Simulation summary

formula & case & method & remark & result \\
\hline
amorphous La$_{18.18}$Si$_{18.18}$O$_{63.64}$ (at.%) & v$_{\mathrm{La}}$ defect & HSE06 & this method failed its lab check; a learned potential made the glass & standard deviation over sites of the -1/-2 transition level above the valence band edge 0.45 eV; standard deviation over sites of the -2/-3 transition level above the valence band edge 0.31 eV; standard deviation over sites of the -1/-3 transition level above the valence band edge 0.32 eV \\
amorphous Hf$_{18.18}$Si$_{18.18}$N$_{18.18}$O$_{45.45}$ (at.%) & Se$_{\mathrm{Si}}$ defect & HSE06 & this method failed its lab check in oxides; a learned potential made the glass; the carrier often lies away from the defect & standard deviation over sites of the +2/+1 transition level above the valence band edge 0.53 eV; standard deviation over sites of the +1/0 transition level above the valence band edge 0.19 eV; standard deviation over sites of the +2/0 transition level above the valence band edge 0.28 eV \\